B19 WIr, (010) biaxial strain, ε = -2.25%
functional: HSE12+SOC
wavenumber of the lowest-lying optical phonon at the Brillouin zone centre (negative if imaginary): 85.36 cm⁻¹

WNbCSn (P-3m1)
functional: PBEsol
elastic stiffness constant C33: 306.3 GPa
elastic stiffness constant C44: 83.26 GPa
Poisson's ratio (Voigt–Reuss–Hill average): 0.329
longitudinal acoustic velocity (polycrystalline average): 5.119 km/s
S-wave velocity of the polycrystalline material: 2.583 km/s
Debye temperature from elastic constants: 349.4 K

Co2InGe2 (P-3m1)
functional: PBEsol
wavenumber of the lowest-lying optical phonon at the Brillouin zone centre (negative if imaginary): 91.99 cm⁻¹

MgCd4O5 (I4/m)
functional: r2SCAN
V/N: 12 A^3/atom

ZnSnS3 (R-3)
functional: SevenNet-0 (machine-learned potential)
remark: doubtful: it relaxed to a cell whose proportions differ from the given one's by over 8%
K_0: 19 GPa

Au4S4IBr3 (P1)
functional: PET-MAD-S 1.6+D3(BJ) (machine-learned potential)
S-wave velocity of the polycrystalline material: 1.349 km/s
Debye temperature from elastic constants: 150.0 K

Hf6N2O (P-31m), at 5 gigapascals
functional: TM
V/N: 15 A^3/atom

RbTlI2O6 (Pm)
functional: PBEsol
direction-averaged hole mass m_h (harmonic mean): 0.717 m_e
modulus of rigidity (Hill average): 16.42 GPa
Hill-averaged Young's modulus: 41.13 GPa
Poisson's ratio (Voigt–Reuss–Hill average): 0.253
longitudinal acoustic velocity (polycrystalline average): 2.883 km/s

MgSbO3 (R-3)
functional: r2SCAN
density: 5.234 g/cm³
mean nearest-neighbor separation: 2.034 Å
lattice constant a: 5.461 Å
unit-cell edge length c: 14.30 Å
mean distance between the antimony site and the 6 closest atoms: 2.148 Å

MgCdSi2Sb2As2 (C2)
functional: r2SCAN
direction-averaged hole mass m_h (harmonic mean): 0.202 m_e
max. Γ phonon freq. (computed cell): 362.7 cm⁻¹
ΔH_mix relative to MgCdSi2As4 (I-4) and MgCdSi2Sb4 (I-4): 26.29 meV per atom

Pb2HfZrO6 (R3)
functional: r2SCAN
electron band mass: 0.94 m_e

PbS (P21/m), at 6 gigapascals
functional: HLE16
average high-frequency dielectric constant: 8.599
long-wavelength refractive index n_∞ averaged over polarisation directions: 2.933
experiment: PbS (Fm-3m) at ambient pressure: refractive index 3.88 (at 413.3 nm); PbS (cubic, Fm-3m) at ambient pressure: electronic permittivity 17

ZnAlSbTe (R3m), -2% uniaxial strain along [1-100]
functional: PBEsol
wavenumber of the lowest-lying optical phonon at the Brillouin zone centre (negative if imaginary): 42.75 cm⁻¹

Ge4Sn (R3m)
functional: HSE06
formation energy: 0.1 eV/atom

Ga3AlBP5 (R3m), -2.25% uniaxial strain parallel to [11-20]
functional: PBEsol
wavenumber of the lowest-lying optical phonon at the Brillouin zone centre (negative if imaginary): 58.72 cm⁻¹

MoGeSi (F222)
functional: TM
formation energy: -0.4 eV/atom

L21 MnPd2In, at 10 gigapascals
functional: r2SCAN
near-Fermi-level density of states (DOS, window half-width ≈ 0.2 eV): 0.396 states/eV per atom
average Fermi velocity: 8.559 10⁵ m/s
spin polarization near E_F: -18.52 %
largest atomic spin magnetic moment: 4.212 μ_B
experiment: MnPd2In (cubic, Fm-3m) at ambient pressure: ordered moment 4.3 μB (for Mn, 4.2 K)

SnGe2Br6 (C2/m)
functional: GW (G₀W₀@HSE06)
theoretical smallest valence-to-conduction band gap at the same k-point: 3.258 eV

YTi2N3 (P-3m1)
functional: PBEsol
K_0: 246 GPa

hexagonal GeO2, ε = +1.6% along [1-100], all other strain components zero
functional: HSE06
theoretical energy band gap: 5.4 eV
experiment: unstrained GeO2 (hexagonal, quartz type, P3121): band gap 6.6 eV

CuPd3Ni4 (R-3m)
functional: PBEsol
near-Fermi-level density of states (DOS, window half-width ≈ 0.4 eV): 1.393 states/eV per atom
spin polarization near E_F: -53.28 %
modulus of rigidity (Hill average): 85.39 GPa
Hill-averaged Young's modulus: 225.0 GPa
elastic stiffness constant C11: 339.2 GPa
elastic stiffness constant C12: 148.8 GPa

CaCu2SiTe4 (I-42m)
functional: PBEsol
V/N: 29 A^3/atom

TiRhSi (P63/mmc)
functional: PBEsol
near-Fermi-level density of states (DOS, window half-width ≈ 0.2 eV): 0.658 states/eV per atom
modulus of rigidity (Hill average): 64.58 GPa
Hill-averaged Young's modulus: 175.3 GPa
elastic stiffness constant C11: 357.2 GPa
elastic stiffness constant C12: 187.6 GPa
elastic stiffness constant C13: 130.0 GPa

Co3Ag2Sn (C2/m)
functional: PBEsol
magnetic moment per atom: 0.8 μ_B/atom

RhPt3 (P4/mmm)
functional: r2SCAN
ρ × λ parallel to the c axis: 4.557 10⁻¹⁶ Ω m²

Cu2SnGeO6 (Pmm2)
functional: HSE06+D3(BJ)
remark: not the ground state
V/N: 12 A^3/atom

InGa5AlP7 (R3m)
functional: HSE06
theoretical energy band gap: 2.0 eV

Al2Ga3BP6 (Pmm2)
functional: PBEsol+D3
direction-averaged hole mass m_h (harmonic mean): 0.285 m_e

LuCuNO (P4/mmm)
functional: PBEsol
formation energy: -1.3 eV/atom

HfSnTe4 (P3m1)
functional: rVV10
elastic stiffness constant C33: 30.15 GPa
elastic stiffness constant C44: 4.62 GPa
Poisson's ratio (Voigt–Reuss–Hill average): 0.347

GaAl2P2Sb (Imm2)
functional: LAK
V/N: 24 A^3/atom

BaCaGeS4 (P21/m)
functional: mTASK
direction-averaged hole mass m_h (harmonic mean): 0.880 m_e